DFT results

As1 Rh6 Sb3 Sr1 (P6̄m2, No. 187), Ni replacing Rh (11-fold site), 1 in 18 by hybrid DFT (HSE06) -> substitution energy E_sub 0.99 eV